Formula	Space group	Case	Theory	Result
Li1 Ni6 Si4	#187	-	DFT (r2SCAN)	enthalpy of formation -0.5 eV atom⁻¹
F9 Hg6 P1 Te4	#87	gap: HSE06, wavelength: 589, thickness: 500	an independent-particle absorption spectrum with spin-orbit coupling (r²SCAN, with HSE06's shift)	calculated absorption onset relative to the band gap with spin–orbit coupling 0.21 eV; refractive index n at 589 nm (with SOC) 2.41; birefringence Δn at 589 nm including spin-orbit coupling 0.026